C<sub>2</sub>CaO<sub>6</sub>Tl<sub>2</sub> [R-3m, no. 166] by r2SCAN+rVV10 => electron effective mass in the ab plane 1.6 m0, electron effective mass along c 0.94 m0